Simulation summary

Crystal  System  Method  Remark  Energy of the most strongly bound state found (relative to the separated reactants) [eV]
F-terminated m-ZrO2(-111) (18.0 F nm⁻²)  ligand transfer F* + HBr → Br* + HF, which hands Br to a top Zr atom (originally bonded to 5 F and 3 O), 1.33 nm² cell  rev-vdW-DF2//r²SCAN+rVV10  not checked against measurements; the starting site has a lower form; the surface is metastable, as it has a lower form  -0.27